Crystal	Symmetry	Case	lab value	Method	Remark	Result
1T-HfSe2	P-3m1	-	band gap = 1.1 eV	G0W0 with spin-orbit coupling	-	theoretical band-gap energy 1.39 eV
La2Rh2Cd	P4/mbm	(111) surface	-	LDA	-	surface formation energy 1.12 J m-2
MgZn2As2 (magnesium zinc arsenide)	P-3m1, trigonal	-	-	HSE06	-	theoretical lowest direct bandgap 1.57 eV; bandgap calculated with spin–orbit coupling (SOC) 0.58 eV
Ag2(ClO4)(SCN)	C2/c, monoclinic	hydrogen interstitial	-	the study of a defect (r²SCAN, against HSE06's band edges, with one trapped carrier's self-interaction removed)	-	defect formation energy E_f (EF at midgap, most favorable chemical potentials) -0.41 eV
Al2SnTe (aluminum tin telluride)	I-42d, tetragonal	-	-	r²SCAN+rVV10	-	density 4.15 g cm⁻³; signed distance to the hull of all other phases (positive above) 84 meV/atom; energy of cohesion 3.49 eV/atom
Fe5Ga3 intermetallic	Cmmm, orthorhombic	(2 2 1) surface plane	-	RPBE	-	Ead of H using RPBE -0.71 eV; Ead of Cl using RPBE -1.25 eV; RPBE adsorption energy of H relative to that of Cl 0.54 eV
Zr2TiN (zirconium titanium nitride)	P6_3/mmc, hexagonal	(10-16) surface plane	-	r2SCAN	-	work function Φ 3.47 eV
Ho8CoCu8Pb7	Fmm2	-	-	r2SCAN	4f moments left out; the magnetic order is undecided	total magnetic moment per atom 0.02 μB per atom
Al2HfO5	Cmcm	(011) surface	-	r2SCAN	-	surface formation energy 1.07 J m-2
C2H2N6	P2_1/c, monoclinic	-	-	r²SCAN+rVV10	-	formation energy 0.28 eV/atom
GaAl31Sb16P16	C2, monoclinic	-	-	HSEsol	-	formation energy -0.45 eV/atom
Mn5Fe5Ga2 intermetallic	Cm, monoclinic	(1 0 0) surface plane	-	RPBE	-	Ead of C using RPBE 0.93 eV; Ead of O using RPBE -0.88 eV; RPBE adsorption energy of C relative to that of O 1.809 eV
ordered Mg0.2Zn0.8S	P3m1, trigonal	-	-	r2SCAN	-	vertical energy gap from the conduction band edge to the next band up 0.53 eV; smallest energy separation to the next band among states near the valence band maximum 0.00 eV; lowest hole effective mass in any crystal direction 0.94 m₀; depth of the highest opposite-spin valence state below the valence band maximum 0.00 eV; energy separation to the next band at the valence band maximum 0.00 eV
MoN2 (molybdenum dinitride)	P-6m2, hexagonal	-	-	r2SCAN	-	density 7.26 g cm⁻³; signed distance to the hull of all other phases (positive above) 41 meV/atom; energy of cohesion 5.47 eV/atom
Ta4ZnB (tantalum zinc boride)	P4/mcc, tetragonal	-	-	PBEsol	-	total magnetic moment per atom 0.00 μB per atom
CaMgSi (calcium magnesium silicide)	Pnma, orthorhombic	(1 0 1) surface plane	-	PBEsol	-	work function Φ 2.99 eV